DFT results

When RhPbBaGe₂ (I4mm) is calculated with optB88-vdW, the E_f is -0.5 eV/atom.
We ran rVV10 on TaHfS₂Te₂ (P3m1) and found that its E_f is -0.9 eV/atom.